Simulation summary

When a Cl atom (in Cl3OW; bonded to W) of reacted WOCl4 (split into Cl3OW (on Ru) and Cl (on Ru)) on uncovered (0001) face of ruthenium (0.99 nm⁻² coverage) is calculated with RPBE ΔSCF on r2SCAN+rVV10 geometries (remark: not checked against measurements; other products may be lower), the core-level Cl 2p3/2 binding-energy shift (relative to Cl bonded to W in gaseous WOCl4, after adding the adsorbate-free surface's work function) is -2.52 eV.